First-principles data

CuGaTeS in Cc, #9 by WC (remark: doubtful: it includes the strain energy of another functional's geometry) -> mixing energy relative to CuGaTe2 and CuGaS2 in the I-42d structure 29.12 meV atom⁻¹